GGA-PBEsol predicts that tetragonal Ba2HfO4 (space group I4/mmm) has a lattice parameter a of 4.150 Å, a c of 13.40 Å, a ρ of 7.441 g/cm3, a mean nearest-neighbour distance of 2.239 Å and a closest atom–atom distance of 2.075 Å. r²SCAN gives rhombohedral Ta2CoAl3 (space group R-3m) a lattice parameter a of 5.064 Å, a c of 11.77 Å, a ρ of 9.559 g/cm3, a mean nearest-neighbour distance of 2.590 Å and an average distance from Co to its 6 nearest neighbors of 2.447 Å. r²SCAN predicts that tetragonal CrPd12Sn3 (space group P4/mmm) has a lattice parameter a of 3.991 Å and a c of 15.78 Å. HSE predicts that Mn replacing Nb (Mn_Nb) in fergusonite lutetium niobate (space group C2/c) (1 of 4 replaced) has a lattice parameter a of 7.333 Å, a lattice parameter b of 10.92 Å, a c of 5.155 Å, an average bond length at the dopant site (4 nearest neighbors) of 1.700 Å and a change in cell volume per atom of -0.618 %.